Al diffusion along the coherent interface of Cu(111) with two sheets of h-BN, 1:1 supercell match, relative rotation 0°, with the strain (0.7% and 0.7%) applied to BN | r²SCAN+rVV10 (remark: the same calculation in r2SCAN missed its lab check; an idealized interface) | segregation energy referenced to the solute's lowest-energy site in bulk Cu (negative values favor segregation) -0.09 eV
Ta interface diffusion at the Cu(111) ∥ β-Si3N4(0001) CSL interface, 9:1 supercell match, relative rotation 0°, with the strain (-0.3% and -0.3%) applied to Si3N4 | RPBE (remark: the same calculation in r2SCAN missed its lab check; an idealized interface) | segregation energy referenced to the solute's lowest-energy site in bulk Cu (negative values favor segregation) -0.77 eV
grain-boundary diffusion of Cl along the Σ11 (332)[1-10] symmetric tilt boundary of fcc Cu | RPBE (remark: the same calculation in r2SCAN missed its lab check) | segregation energy referenced to the solute's lowest-energy site in bulk Cu (negative values favor segregation) -0.82 eV
Ti diffusion along the Si-terminated 3C-SiC(111)/Cu(111) coincidence interface, 13:9 supercell match, relative rotation 13.9°, with the strain (-1.4% and -1.4%) applied to SiC | PBEsol (remark: the same calculation in r2SCAN missed its lab check; an idealized interface) | segregation energy referenced to the solute's lowest-energy site in bulk Cu (negative values favor segregation) -0.90 eV
Bi diffusion along the coincident-site Cu(111)/TaN(0001) heterointerface (N-terminated, WC-type TaN), 4:3 supercell match, relative rotation 30°, with the strain (-0.6% and -0.6%) applied to TaN | PBEsol (remark: the same calculation in r2SCAN missed its lab check; an idealized interface) | segregation energy referenced to the solute's lowest-energy site in bulk Cu (negative values favor segregation) -0.04 eV
Si diffusion along the coincidence interface of Cu(111) with bcc Ta(110), 14:10 surface cells in registry, relative rotation 10.2°, tantalum strained by 3.1% and -2.7% | r²SCAN (remark: this method missed its lab check; an idealized interface) | segregation energy referenced to the solute's lowest-energy site in bulk Cu (negative values favor segregation) -0.41 eV
interfacial diffusion of Mn at the Cu(111)/α-Al2O3(0001) coincidence interface with Al termination, 13:4 supercell match, relative rotation 13.9°, with the strain (-4.2% and -4.2%) applied to Al2O3 | RPBE (remark: the same calculation in r2SCAN missed its lab check; an idealized interface; the cell's two interfaces act on each other across the thin layer) | segregation energy referenced to the solute's lowest-energy site in bulk Cu (negative values favor segregation) -0.97 eV
diffusion of P along the coincidence interface between Cu(111) and N-terminated TiN(111), 4:3 supercell match, relative rotation 30°, with the strain (-2.4% and -2.4%) applied to TiN | PBEsol (remark: the same calculation in r2SCAN missed its lab check; an idealized interface) | segregation energy referenced to the solute's lowest-energy site in bulk Cu (negative values favor segregation) -0.35 eV